1. InBaPF (R-3m): r²SCAN, from the elastic constants vL (polycrystal) 4.38 km/s, vt (polycrystal) 2.48 km/s, Debye temperature θD calculated from elastic constants 279 K
2. PaLaN2Se (Amm2): r²SCAN+rVV10, from the elastic constants vL (polycrystal) 4.52 km/s, vt (polycrystal) 2.41 km/s, Debye temperature θD calculated from elastic constants 283 K
3. divanadium pentoxide (Pmc2_1): r²SCAN, from the elastic constants vL (polycrystal) 4.45 km/s, vt (polycrystal) 2.66 km/s, Debye temperature θD calculated from elastic constants 343 K
4. YNb3O6 (yttrium niobium oxide) (P-62m): r²SCAN, from the elastic constants vL (polycrystal) 7.16 km/s, vt (polycrystal) 4.12 km/s, Debye temperature θD calculated from elastic constants 573 K
5. LaIrS3 (lanthanum iridium sulfide) (Cmcm): r²SCAN, from the elastic constants vL (polycrystal) 5.13 km/s, vt (polycrystal) 2.78 km/s, Debye temperature θD calculated from elastic constants 340 K